* the reaction NiCp(NO)* → Ni(cyclo[CCHCHCHCH])(NO)* + H* on Al/Ni-terminated NiAl(110) precovered with 6.4 CH3 per nm², 0.94 nm² cell: rev-vdW-DF2 (remark: this method missed its lab check on clean surfaces' barriers; the layer rearranges into a higher form than its reference, and a lower one may exist) activation energy (Ea) relative to the adsorbed reactant state 2.23 eV, ETS relative to the gas-phase reactant 0.59 eV, ΔETS relative to the clean surface (gas-phase reference for both) 1.16 eV